{"compound": "SiO2/Si(001) under 1.5% biaxial compressive strain", "system": "model's 87 Si atoms bonded to four Si in the Si in a stack", "method": "PBEsol on HSE06 geometries", "remark": "atoms' shifts narrowly missed their lab check; one small model of the interface; the frozen core made Si's shifts 12% too large in test molecules", "avg. initial-state Si 2p CLS vs. mean BE of interior Si [eV]": -0.03, "lowest initial-state Si 2p BE shift with respect to the average line position in the Si interior [eV]": -0.49, "max. initial-state Si 2p BE shift (vs. mean BE in the Si interior) [eV]": 0.18}